{"formula": "HfZrO4", "sg": "Pc", "case": "Fe on Hf's site, net spin 4 μB at charge +2 and 5 μB at charge +1, in a metastable form at charge +1", "xc": "r²SCAN", "remark": "the same atoms are lower as another defect; a lower electronic state was found; such energies were too low in their lab check", "Eem^vert (e⁻ capture, initial q = +2) [eV]": 2.80}
{"formula": "non-crystalline Ga-Zn oxide of metal composition Ga:Zn = 1:2", "case": "O atom (bonded to 1 Ga and 2 Zn; to 2 Ga and 2 Zn without the defect; 2.23 Å from the defect) at an O vacancy (charge 0; the missing O was bonded to 1 Ga and 3 Zn; nearest metals Ga at 1.4 Å, Zn at 2.0 Å, Zn at 2.4 Å, Zn at 2.5 Å and Ga at 3.4 Å)", "xc": "r²SCAN", "remark": "not checked against measurements; a learned potential made the glass; includes a lasting rearrangement of the glass; with the core hole its sign may differ", "initial-state O 1s core-level binding energy shift relative to the O average in the defect-free film [eV]": -0.42, "change in the atom's initial-state O 1s binding energy on introducing the defect [eV]": -0.31}
{"formula": "aqueous cleavage of the Ge-O bond of GeH2(GeH3)-OH (a cluster model of germanium) by OH⁻", "case": "3 further explicit waters, etchant at 1 mol/L, associative path", "xc": "B3LYP-D4/C-PCM", "remark": "this method missed its lab check", "Gibbs energy change at 25 °C on going from the structure at the foot of the ωB97M-V barrier to the one at its top [kJ mol⁻¹]": 44.8}
{"formula": "C₃-back-bonded Si dangling bond near the polar-face interfaces of nitrided SiO2 with 4H-SiC", "case": "0.7 Å into the 4H-SiC from interface 1, the Si face, (0001), of 4H-SiC against nitrided SiO2, total charge +1, reaction: Si-H → bare Si + H on a nearby anion", "xc": "HISS", "remark": "one path at one site in one model; the same calculation in HSE06 missed its lab check", "activation energy for the reverse reaction, Ea,r [eV]": 1.17}